Computed values

Q: What does RPBE//rev-vdW-DF2 give for CHOH/Ir(111) with 3.1 acac nm⁻² preadsorbed (1.61 nm² cell, acac: acetylacetonate) (remark: the same calculation in rev-vdW-DF2 missed its lab check on clean surfaces; the layer rearranges into a lower form than its reference; the layer has a lower arrangement that the search missed; the search may have missed a lower arrangement of the layer)?
A: The formation energy (against CH4(g), H2O(g) and H2(g)) is 2.99 eV.